Computed values

When a 2D sheet of NbO$_{2}$ (+0.5% biaxial strain in its plane) is calculated with optB88-vdW, the strain energy E$_{s}$ is 0.537 meV atom⁻¹ and the average in-plane stress σ$_{2D}$ (+ tensile, − compressive) is 1.379 N/m.

We ran revPBE on HfZr2MoO8 (Pmm2) and found that its magnetic moment is 0.17 μB/atom.

We ran PBE on Ru$_{2}$FeNi (C2/m) (+2.4% biaxial strain in the (001) plane, other dimensions held) and found that its average DOS within approximately ±0.2 eV of the Fermi level is 1.214 states/eV per atom, its Fermi velocity averaged over the Fermi surface is 3.412 10⁵ m/s, its near-E$_{F}$ spin polarization is -5.75 % and its maximum local spin moment is 2.341 μ_B.

When CdAl$_{2}$HfO$_{6}$ (P-3m1) is calculated with PBEsol, the computed energy gap is 1.67 eV.